Simulation summary

Task: estimate the mBJ result for CuAlO2 (Pna21).
Answer: calculated VBM–CBM gap 0.6 eV

Task: estimate the r²SCAN+rVV10 result for monoclinic CuF3 (C2/m) (biaxial ε_∥ = -2.4%, (001) plane).
Answer: volume per atom 11 A^3/atom

Q: What does MACE-MPA-0 (machine-learned potential) give for trigonal Ga2AlN2P (P3m1)?
A: The lowest q = 0 optical phonon frequency ν_opt (minus sign if imaginary) is 89.52 cm^-1.

Task: estimate the hybrid DFT (HSE06) result for orthorhombic SrZnInGe2 (Imm2) (remark: without LO-TO splitting).
Answer: highest Γ-point phonon frequency 218 cm^-1

Q: What does DFT (PBEsol) give for monoclinic Ca2YAgSe4 (P2/m)?
A: The elastic Debye temperature θ_D is 272.2 K.

Task: estimate the DFT (PBEsol) result for triclinic RbPbSbBr5Cl (P1).
Answer: direction-averaged optical dielectric constant 3.760 and n_∞ (orientational average) 1.939

Q: What does DFT (r2SCAN) give for CuAu-ordered GaP0.5As0.5?
A: The calculated VBM–CBM gap is 1.5 eV.
As measured, GaP0.5As0.5 (alloy, F-43m) has a band gap of 2.05 eV.

Q: What does DFT (PBEsol) give for tetragonal SrIrGa3 (I4mm)?
A: The elastic constant C33 is 130.9 GPa, the elastic constant C44 is 33.48 GPa, the orientationally averaged unscreened plasma frequency is 5.235 eV, the basal-plane Drude plasma energy ħω_p is 5.629 eV, the ħω_p,c is 4.339 eV and the orientation-averaged ρλ product is 12.17 10⁻¹⁶ Ω m².